| Crystal | Symmetry | Case | Method | Result |
|---|---|---|---|---|
| Ca4ZnO5 | I4/m | - | DFT (r2SCAN) | shear modulus of elasticity 73 GPa; tensile modulus 183 GPa |
| ZrGeTe3 | Pnma | - | G0W0 from r2SCAN | onset energy of fast electron-initiated impact ionization (G0W0) 3.12 eV; calculated G0W0 band gap used for the impact ionization rates 0.31 eV; onset energy of fast impact ionization for holes (G0W0) 2.8 eV; G_0W_0 lifetime τe at E − E_CBM = 15 eV 0.44 fs |
| Li2BiCo3O8 | R-3m | - | r2SCAN+U | formation energy per atom -1.43 eV/atom |
| Mg2TiO4 | P4122 | (210) surface | DFT (r2SCAN) | surface energy 1.51 J m⁻² |
| SrSbF5 | Pbcm | - | an optimally tuned hybrid with spin-orbit coupling | calculated energy gap 8.39 eV |
| O3-type sodium ferrite | - | - | Boltzmann equation in r2SCAN+U | relative contribution of phonon coherences to the lattice thermal conductivity at 300 K (BTE, r2SCAN+U) 1.94 %; mean fractional linewidth ⟨Γ/ω⟩ at T = 300 K from the r2SCAN+U phonon Boltzmann equation 2.42 % |
| Sc4C3 | I-43d | - | hybrid DFT (HSE06) | calculated minimum direct band gap 1.03 eV; theoretical density 3.85 g/cm^3; decomposition energy (negative if stable) -39 meV per atom |
| Sr2GeN2 | Cmce | - | G0W0 from r2SCAN | reduction in band dispersion at EF by G₀W₀ corrections to r²SCAN -10 %; occupied quasiparticle bandwidth from one-shot GW on r2SCAN 4.58 eV; G0W0 quasiparticle weight at the Fermi level (r2SCAN starting point) 0.677 |